Q: What does r²SCAN give for CsRbSiBrI5 (Imm2) (+2.4% biaxial strain in the (001) plane)?
A: The longest distance from Rb to its first shell of neighbours is 4.169 Å and the strain normal to the (001) plane is -2.637 %.

Q: What does GGA-PBEsol give for Au1 O2 Rb1 (Cmcm) ((001) plane strained biaxially by +2.4%)?
A: The longest distance from Rb to its first shell of neighbours is 3.042 Å and the strain normal to the (001) plane is -0.572 %.

Q: What does GGA-PBE give for Al1 O2 Rb1 (Pna2$_1$) ((001) plane strained biaxially by -1%)?
A: The longest distance from Rb to its first shell of neighbours is 3.148 Å and the strain normal to the (001) plane is 1.279 %.

Task: estimate the GGA-PBEsol result for ordered RbCl$_{0.6}$Br$_{0.4}$ (Immm) ((001) plane strained biaxially by -0.5%).
Answer: longest distance from Rb to its first shell of neighbours 3.417 Å and strain normal to the (001) plane 0.415 %